The reaction HfCl4 → HfCl3* + Cl* at a full inhibitor layer of FC6H4NH2 (bound by FC6H4NH2 + OH* → C6H5NF* + H2O; 3.3 per nm²), less one molecule per cell, on amorphous HfO2 with 6.7 OH per nm² (1.19 nm² cell, gas at 10 Pa) was studied in transition-state theory on ωB97M-V//r2SCAN+rVV10 (remark: not checked against measurements; one patch of a glass that a learned potential made; the product can fall back, so it assumes a further step that takes 1 s; with estimated vibrations), where its common logarithm of the net per-site reaction rate in s⁻¹ at 150 °C, competition from other reactions ignored equals -10.8, its common logarithm of the net per-site reaction rate in s⁻¹ at 250 °C, competition from other reactions ignored equals -8.6 and its common logarithm of the net per-site reaction rate in s⁻¹ at 350 °C, competition from other reactions ignored equals -7.1. Within ωB97M-V//r2SCAN+rVV10, (1,3-cyclohexadiene)(methylcyclopentadienyl)iridium adsorbed on a full inhibitor layer of (dimethylamino)trimethylsilane (bound by SiMe3(NMe2) + H* → SiC3H9* + C2H7N; 0.7 per nm²) on methylated a-SiO2 slab modeling SiOCH, bearing 2.8 Si-CH3 groups and 1.4 OH groups per nm² (1.45 nm² periodic slab model) (remark: not checked against measurements; one patch of a glass that a learned potential made; the slab may have a lower form) is found to have a molecular E_ads, negative for exothermic adsorption of -0.76 eV. Isopropoxodimethylaluminium adsorbed on a full inhibitor layer of butanethiol (bound by BuSH → C4H9S* + ½ H2; 6.1 per nm²), less one molecule per cell, on clean (110) surface of tungsten (at a gas pressure of 10 Pa, in a 1.48 nm² simulation cell) was studied in transition-state theory on r2SCAN+rVV10 (remark: not checked against measurements; the reference layer relaxed to a lower form; with estimated vibrations), where its log10 of the equilibrium fractional coverage by the intact molecule at 250 °C, ignoring reactions equals -8.8. The reaction Ru(EtCp)2 → C14H17Ru* + H* (by C-H scission; Ru(EtCp)2 = bis(ethylcyclopentadienyl)ruthenium) at a full inhibitor layer of (dimethylamino)dimethyl(octyl)silane (bound by SiMe2(nOct)(NMe2) → SiC12H28N* + ½ H2; 1.9 per nm²), less one molecule per cell, on clean (0001) surface of ruthenium (at a gas pressure of 10 Pa, in a 1.57 nm² simulation cell) was studied in transition-state theory on r2SCAN+rVV10 (remark: not checked against measurements; the reference layer relaxed to a lower form; with estimated vibrations), where its Arrhenius activation energy Ea with the adsorbed state as initial state, T = 250 °C equals 0.70 eV, its log10(ν / s⁻¹) of the reaction out of the adsorbed state at 250 °C equals 12.8, its log k (base 10, k in s⁻¹) for the surface reaction from the adsorbed state at 250 °C equals 6.1, its decadic logarithm of the reverse reaction rate constant, k in s⁻¹, at 250 °C equals 5.2 and its log10 of the reaction probability at 250 °C equals -0.3. Mo(CO)6 adsorbed on a full inhibitor layer of butylphosphonic acid (bound by BuPO3H2 → PC4H10O3* + ½ H2; 5.6 per nm²), less one molecule per cell, on bare TiN(100) (1.78 nm² cell) was studied in optB88-vdW//r2SCAN+rVV10 (remark: not checked against measurements; its electronic state is in doubt), where its molecular E_ads, negative for exothermic adsorption equals -0.73 eV.